When sodium beryllium hydride (NaBeH3) in Immm is calculated with DFT-HSE06, the energy of formation is -0.19 eV per atom.
When platinum monoboride in R-3m is calculated with DFT-r2SCAN, the energy of formation is -0.20 eV per atom.